{"compound": "InGaZnO4 (IGZO)", "space_group": "R3m", "system": "Al_Zn defect, 1 in 4", "method": "PET-OMat-S (machine-learned potential)", "substitution energy [eV]": -2.83}
{"compound": "Ti6C5N", "space_group": "C2/m", "system": "S_C defect (site 1 of 3), 1 in 15", "method": "r2SCAN meta-GGA", "substitution energy [eV]": 0.13}